1. SiO$_{2}$(101) (α-cristobalite, 4.9 single silanols/nm²), band of the bend of OH bonded to Hf (2 modes per cell) at the reacting site before the step Hf-O-H* + Ti(OMe)4 → Hf-O-Ti(OMe)3* + MeOH (earlier: HfCl4 binds at O-H and loses Cl as HCl, then H2O replaces the grafted group's Cl with OH, releasing HCl (three times)), simulation cell of 1.6 nm²: rev-vdW-DF2 (remark: such values missed their lab check in r2SCAN+rVV10; less sure, as it couples to atoms that were held) intensity-weighted mean harmonic frequency 636 cm⁻¹
2. m-HfO$_{2}$, defect pair of a Sr atom occupying a Hf lattice site and a S atom occupying an O lattice site (Sr$_{\mathrm{Hf}}$–S$_{\mathrm{O}}$), charge -1, spin 1/2, on the O site with 3 Hf at a mean 2.08 Å, about C1 symmetry, nucleus: O with 4 Hf at 2.14 to 2.29 Å, 2.91 Å from the atom with the most spin: PBEsol on HSE06 geometries (remark: this charge is never the stable one) isotropic ¹⁷O hyperfine constant A$_{iso}$ -5.54 MHz, electron–nuclear dipolar coupling constant T for ¹⁷O (A∥ = A$_{iso}$ + 2T) -2.40 MHz, ¹⁷O C$_{Q}$ -0.94 MHz, Voronoi spin population of the atom 0.015 electrons